Simulation summary

r2SCAN+rVV10 run on Pd_n cluster (n = 5) on a clean wurtzite ZnO(10-10) slab, energetically preferred 3D or upright adsorption geometry finished: shortest Pd-Pd distance within the cluster = 2.52 Å, shortest distance to a surface O atom = 2.20 Å, net Bader charge on the cluster = 0.19 e, net Hirshfeld spin moment on the cluster = 0.0 μB, adhesion energy against the free cluster frozen in this shape (positive if bound) = 5.91 eV